[rSCAN] cubic cesium hexachlorotellurate in Fm-3m, (111)-oriented surface, slab thickness = 17.4 Å: electron affinity χ = 3.5 eV
[PBE+D3(BJ)] Sn3S2Se4 in C2/m, sheet, 2 layers: energy of cleavage = 0.4 J m-2
[PBE+D3(BJ)] InS in P-6m2, sheet, 1 layer: electron affinity χ = 4.5 eV
[PET-OMat-S (machine-learned potential)] Ge2SbGaTe5 in P3m1 (remark: doubtful: it includes the strain energy of another functional's geometry): ΔH_f = -0.1 eV atom⁻¹
[GGA-PBEsol] rhombohedral scandium aluminate in R3c, neutral Sc vacancy, supercell of 40 atoms: total spin moment per cell = 3 Bohr magnetons, largest single-site spin moment (m_max) = 0.381 Bohr magnetons
[GGA-PBEsol] orthorhombic B2 Co1 Fe1 in Pmn2₁, (100)-oriented surface, slab thickness = 9.0 Å: near-Fermi-level density of states (DOS, window half-width ≈ 0.2 eV) = 0.602 states/eV per atom, near-E_F spin polarization = -57.06 %, largest single-site spin moment (m_max) = 1.860 Bohr magnetons
[r²SCAN] orthorhombic Si4 Ta1 Ti1 in F222: near-Fermi-level density of states (DOS, window half-width ≈ 0.4 eV) = 0.258 states/eV per atom
[r²SCAN] tetragonal Co3 Fe4 Pt1 in P4/mmm: near-Fermi-level density of states (DOS, window half-width ≈ 0.4 eV) = 0.625 states/eV per atom, near-E_F spin polarization = -56.23 %, largest single-site spin moment (m_max) = 3.156 Bohr magnetons
[PBE+D3(BJ)] NbPBr in P-6m2, neutral Nb vacancy (next to 6 P), under -0.75% of biaxial strain in the (0001) plane, 24-atom cell, from the pure elements: defect formation enthalpy ΔH_f = 2.2 eV
[GGA-PBEsol] tetragonal Al5 As1 P4 in I-4m2, substitutional Sb on the P site (site 1 of 2), 1/12 substitution: lattice parameter along the a axis = 3.932 angstrom, c lattice constant = 27.79 angstrom, average nearest-neighbor distance at the 4-coordinate dopant site = 2.591 angstrom, relative change in volume per atom = 2.342 %
[GGA-PBE] tetragonal O1 S1 Yb2 in P4/mmm (remark: doubtful): mixing enthalpy with respect to Fm-3m YbO and Fm-3m YbS = 215.4 meV/atom
[HSE06@PBE] Ba2CaB2O6 in C2/m, (100) surface, 12.6 Å film: calculated E_g^dir = 4.463 eV
[rev-vdW-DF2] trigonal Mo2 S4 Se2 W1 in P3m1: lattice parameter along the a axis = 3.215 angstrom, c lattice constant = 18.80 angstrom
[GGA-PBEsol] M'-yttrium tantalate in P2/c, neutral Y antisite on the Ta site, supercell of 24 atoms: total spin moment per cell = 2 Bohr magnetons, largest single-site spin moment (m_max) = 0.459 Bohr magnetons
[GGA-PBE] LiCoMnO4 in Imma, V substituting for Mn, 1 in 4: total spin moment per cell = 9.958 Bohr magnetons, largest single-site spin moment (m_max) = 2.539 Bohr magnetons
[GGA-PBEsol] InBPSb in P3m1: cell volume per atom = 21 Å3/atom